With GGA-PBEsol, we obtain for the band of the Si-O stretch of OH bonded to Si (mixed with the bend of OH bonded to Si; motion of the slab's own bonds; the lower in wavenumber of 2 such; 2 modes per cell) at the reacting site before the step O-MoOCl3* + H2O → O-MoOCl2(OH)* + HCl (earlier: MoOCl4 binds at O-H and loses Cl as HCl) on α-cristobalite SiO2(101) with 4.9 single silanols per nm² (1.6 nm² cell) (remark: not checked against measurements; less sure, as it couples to atoms that were held) an IR band intensity per simulation cell (electric field along the surface normal) of 58 km/mol.